GaAlO3 in R-3 | DFT-PBEsol (remark: doubtful: it includes the strain energy of another functional's geometry) | energy relative to the ordered R32 structure: -6.200 meV/atom